DFT-r2SCAN predicts that Co3Pt2Cu3 [Pmmm] has an average DOS within approximately ±0.4 eV of the Fermi level of 0.537 states/eV per atom, a near-E_F spin polarization of -56.50 % and a maximum site-projected spin moment of 2.080 μ_B. DFT-PBEsol predicts that a neutral O monovacancy (site 1 of 3) in LiBa5Nb4O15 [R-3m] (25-atom cell, from the pure elements) has an E_form of 6.43 eV. DFT-PBEsol predicts that Hf3Cu2Al7 [R-3m] has a lowest zone-center optical phonon frequency (negative if imaginary) of 79.63 cm^-1. r2SCAN+D3(BJ) predicts that Bi substituting for Te (next to 3 In) in In3GaTeSe3 [Cm] (1 in 6) has a substitutional energy of 1.45 eV. DFT-PBEsol gives a neutral Ir monovacancy (site 1 of 2) in Mg2Ir3Zn3 [Amm2] (24-atom cell, from the pure elements) an E_form of 0.96 eV. v2-sregTM predicts that N substituting for O (next to 6 Cd) in Cd4HgO5 [C2/m] (1 in 15) has an average DOS within approximately ±0.4 eV of the Fermi level of 0.317 states/eV per atom. DFT-PBEsol gives a neutral Ir monovacancy in IrRh2NiAl4 [R-3m] (32-atom cell) an average DOS within approximately ±0.4 eV of the Fermi level of 0.422 states/eV per atom. DFT-PBEsol predicts that Ca substituting for Ba in barium yttrium oxide (BaY2O4) [Fd-3m] (1 in 8) has a calculated widest DOS gap near the Fermi level E_F of 3.396 eV and a calculated E_gap (HOMO-LUMO) of 3.396 eV. DFT-PBEsol gives Cd substituting for Sb (site 2 of 2) in CaRhSb2 [R3m] (1 in 16) an average DOS within approximately ±0.4 eV of the Fermi level of 0.452 states/eV per atom. DFT-r2SCAN gives ScIn2N3 [Immm] a B_0 of 194 GPa. DFT-PBEsol gives Ti3Se [Cmcm] an average DOS within approximately ±0.2 eV of the Fermi level of 0.794 states/eV per atom, a Voigt–Reuss–Hill shear modulus of 64.47 GPa, a Young's modulus E in the Hill approximation of 167.5 GPa, a ν (Hill average) of 0.299, a longitudinal wave velocity of the polycrystalline aggregate of 6.202 km/s and a polycrystalline shear wave velocity of 3.321 km/s. r2SCAN+rVV10 gives neutral H in an interstitial position in Tl2PbZrS4 [C2/c] (32-atom cell) (remark: doubtful) a net spin magnetic moment per cell of 0.333 μ_B and a maximum site-projected spin moment of 0.094 μ_B. DFT-PBEsol gives N substituting for C (site 3 of 8) in Ta3Si5C8 [P3m1] (3.12% N) an average DOS within approximately ±0.4 eV of the Fermi level of 0.314 states/eV per atom. r2SCAN+D3(BJ)-ATM gives a 2D form of MoSTe [Pmmn] (2 layers) an energy of cleavage of 0.31 J/m². HISS predicts that the (100) Sr2CuOsO6 surface [I4/m] (8.0 Å film) has a net spin moment of 0.17 Bohr magnetons per atom. DFT-HSE06 gives the (110) surface of MgYHgTl [F-43m] (7.6 Å film) a calculated VBM–CBM gap of 0.00 eV. DFT-PBEsol gives the (110) La2I5 surface [P2_1/m] (7.7 Å film) an ionisation energy of 4.44 eV. DFT-PBEsol predicts that the (100) Pb3Sn2Se2Te3 surface [C2/m] (12.8 Å film) has an ionisation energy of 4.27 eV. PBEsol+DMFT gives CoNiCu2 [P-6m2] a long-time d-shell moment in the paramagnet (maximum over sites) of 1.052 μ_B and a largest equal-time local magnetic moment of any d shell of 1.666 μ_B. r2SCAN-L predicts that A15 triniobium aluminide has an average DOS within approximately ±0.4 eV of the Fermi level of 1.291 states/eV per atom. AM05 gives S substituting for Te in MgCd3Te4 [P-43m] (1 in 16) (remark: doubtful: it includes the strain energy of another functional's geometry) a substitutional energy of -0.43 eV. DFT-r2SCAN gives a neutral S vacancy in Zr2CS MAX phase [P63/mmc] (32-atom cell) an average outward relaxation of the first-neighbor shell around the defect of 0.006 angstrom and a maximum atomic displacement in the host lattice of 0.026 angstrom. DFT-HSE06 gives the (11-20) surface of Hg4ZnSe2Te3 [R3m] (8.9 Å film) a CBM depth below vacuum of 4.12 eV. PET-OMat-S (machine-learned potential) predicts that the (001) ZrTaSi surface [I4/mmm] (7.3 Å film) has a surface energy γ of 1.47 J/m².